First-principles data

CuGa₁₅Si₁₆O₄₈ (space group P31m, trigonal) by r²SCAN → density 4.24 g/cm³, energy above competing phases 109 meV/atom, cohesive energy 5.63 eV/atom
Bi₂TeS₅ (space group Cmcm, orthorhombic) by r²SCAN+rVV10 → density 4.81 g/cm³, energy above competing phases 122 meV/atom, cohesive energy 3.03 eV/atom
Sc₈Te (scandium telluride) (space group I4/mmm, tetragonal) by GGA-PBEsol → density 3.93 g/cm³, energy above competing phases 92 meV/atom, states at Fermi level 1.45 per eV per atom
Nb3Be2B2 (space group Immm) by GGA-PBEsol → density 6.80 g/cm³, energy above competing phases 10 meV/atom, states at Fermi level 0.26 per eV per atom